First-principles data

According to hybrid DFT (HSE06), TiZr<sub>4</sub> (space group I4/m) has an elastic modulus C<sub>33</sub> of 122.6 GPa, an elastic modulus C<sub>44</sub> of 62.68 GPa, a ν<sub>VRH</sub> of 0.311, an isotropic aggregate V<sub>P</sub> of 4.903 km s⁻¹, a v<sub>t</sub> (polycrystal) of 2.568 km s⁻¹ and a Debye temperature derived from elastic moduli of 304.7 K.
According to DFT-PBEsol, YPd2AgGa2 (space group P-3m1) has an elastic modulus C<sub>33</sub> of 121.9 GPa, an elastic modulus C<sub>44</sub> of 37.03 GPa, a Drude ħω_p (rms average over x, y and z) of 6.024 eV, an intraband plasma energy for polarisation parallel to the basal plane of 6.349 eV, a free-carrier plasma energy in the c direction of 5.316 eV and a mean ρ<sub>0</sub> × λ over crystal directions of 10.47 10⁻¹⁶ Ω m².
At the DFT (LDA) level, Cd<sub>2</sub>SnSiBi<sub>4</sub> (space group I-4) shows an elastic modulus C<sub>33</sub> of 55.76 GPa, an elastic modulus C<sub>44</sub> of 22.48 GPa, a highest zone-center phonon frequency of the computed cell of 292.6 cm⁻¹, a ν<sub>VRH</sub> of 0.328, an isotropic aggregate V<sub>P</sub> of 2.975 km s⁻¹ and a v<sub>t</sub> (polycrystal) of 1.506 km s⁻¹.
According to hybrid DFT (HSE06), Zr3TiBi2Sb2 (space group P3m1) has an elastic modulus C<sub>33</sub> of 144.4 GPa, an elastic modulus C<sub>44</sub> of 91.97 GPa, a ν<sub>VRH</sub> of 0.289, an isotropic aggregate V<sub>P</sub> of 4.378 km s⁻¹, a v<sub>t</sub> (polycrystal) of 2.386 km s⁻¹ and a Debye temperature derived from elastic moduli of 272.9 K.
At the DFT-PBEsol level, CaTaO<sub>3</sub> (space group P4/mbm) shows an elastic modulus C<sub>33</sub> of 464.1 GPa, an elastic modulus C<sub>44</sub> of 49.94 GPa, a highest zone-center phonon frequency of the computed cell of 705.2 cm⁻¹, a ν<sub>VRH</sub> of 0.310, an isotropic aggregate V<sub>P</sub> of 6.263 km s⁻¹ and a v<sub>t</sub> (polycrystal) of 3.285 km s⁻¹.
According to DFT-PBEsol, Y<sub>3</sub>Ru<sub>2</sub>Au (space group P4/mmm) has an elastic modulus C<sub>33</sub> of 149.3 GPa, an elastic modulus C<sub>44</sub> of 40.86 GPa, a Drude ħω_p (rms average over x, y and z) of 4.445 eV, a free-carrier plasma energy in the c direction of 5.425 eV, a bulk resistivity × MFP, c direction of 9.764 10⁻¹⁶ Ω m² and a ν<sub>VRH</sub> of 0.330.
At the rVV10 level, Li<sub>2</sub>Bi<sub>2</sub>O<sub>2</sub>SSe (space group P4mm) shows an elastic modulus C<sub>33</sub> of 84.96 GPa, an elastic modulus C<sub>44</sub> of 22.74 GPa and a ν<sub>VRH</sub> of 0.294.
At the DFT-PBEsol level, Sr<sub>3</sub>LaY<sub>3</sub>O<sub>9</sub> (space group R3) shows an elastic modulus C<sub>33</sub> of 205.5 GPa, an elastic modulus C<sub>44</sub> of 14.60 GPa, a ν<sub>VRH</sub> of 0.374, an isotropic aggregate V<sub>P</sub> of 5.493 km s⁻¹, a v<sub>t</sub> (polycrystal) of 2.464 km s⁻¹ and a Debye temperature derived from elastic moduli of 325.6 K.
At the DFT-PBEsol level, ZrIr<sub>5</sub>P (space group P4/mmm) shows an elastic modulus C<sub>33</sub> of 496.9 GPa, an elastic modulus C<sub>44</sub> of 132.0 GPa, a ν<sub>VRH</sub> of 0.288, an isotropic aggregate V<sub>P</sub> of 5.334 km s⁻¹, a v<sub>t</sub> (polycrystal) of 2.911 km s⁻¹ and a Debye temperature derived from elastic moduli of 393.5 K.
According to hybrid DFT (HSE06), Sc<sub>3</sub>Li<sub>2</sub>Zn (space group P4/mmm) has an elastic modulus C<sub>33</sub> of 56.47 GPa, an elastic modulus C<sub>44</sub> of 36.93 GPa, a ν<sub>VRH</sub> of 0.248, an isotropic aggregate V<sub>P</sub> of 5.354 km s⁻¹, a v<sub>t</sub> (polycrystal) of 3.099 km s⁻¹ and a Debye temperature derived from elastic moduli of 374.5 K.
At the DFT (r2SCAN) level, Hf5Zn (space group P-62m) shows an elastic modulus C<sub>33</sub> of 194.3 GPa, an elastic modulus C<sub>44</sub> of 57.27 GPa, a Drude ħω_p (rms average over x, y and z) of 1.613 eV, an intraband plasma energy for polarisation parallel to the basal plane of 1.433 eV, a free-carrier plasma energy in the c direction of 1.922 eV and a mean ρ<sub>0</sub> × λ over crystal directions of 50.66 10⁻¹⁶ Ω m².
At the rVV10 level, HfPt<sub>2</sub>SSe<sub>5</sub> (space group P3m1) shows an elastic modulus C<sub>33</sub> of 36.84 GPa, an elastic modulus C<sub>44</sub> of 17.89 GPa and a ν<sub>VRH</sub> of 0.243.